DFT results

Crystal, Symmetry, Theory, Remark, CBM effective mass [m₀], measured
orthorhombic BaPbSr₂Hf₂S₈, Amm2, HISS, doubtful, 0.28, -
rhombohedral MgAsSe₃, R3̄, r2SCAN+D3(BJ), -, 0.56, -
monoclinic Mg₆SSe₅, C2/m, GAM, doubtful, 0.30, -
hexagonal ordered GaTe₀.₅S₀.₅, P6₃mc, r2SCAN+D3(BJ), -, 0.21, -
tetragonal MgCd₄S₃Te₂, I4̄m2, r²SCAN, -, 0.16, -
monoclinic Ir₂Sb₂TeS, P2₁, HSE, -, 0.48, -
Sr2CaV2O8, Cm, GGA-PBEsol, doubtful, 2.15, -
high tridymite (SiO₂), -, r²SCAN, -, 0.60, "SiO2 (amorphous): electron mass 0.5 m_e (film, tunnelling effective mass, thermally grown thin oxide, Fowler-Nordheim tunnelling)"
monoclinic K₂PbSSe, P2₁/m, MVS, -, 0.52, -
orthorhombic AgCdHgAlS₄, Ama2, HSE, -, 0.21, -
tetragonal RaPo₃, P4/mbm, BEEF-vdW, -, 0.18, -
orthorhombic BaAl₂Se₄, Cccm, TASK, -, 0.59, -